adsorbed Fe monomer on ML 1T-PtSe2, unreacted with the surface / r2SCAN+rVV10 (remark: this method missed its lab check; rests on an intact structure that is metastable against reacting with the surface) / E_b = E_slab + E_atom − E_slab+atom 2.18 eV